{"compound": "Ge(001)-2×1 with H termination outside the reaction site and one Sb substituted for the first atom's dimer partner", "system": "reaction Cl* + H* → HCl(g) (recombinative desorption) at neighbouring atoms of two dimers in one row (Ge-Cl and Ge-H), no H on Sb, 2.56 nm² cell", "method": "rev-vdW-DF2//r2SCAN+rVV10", "remark": "not checked against measurements", "E_rxn to fully separated products [eV]": 1.88}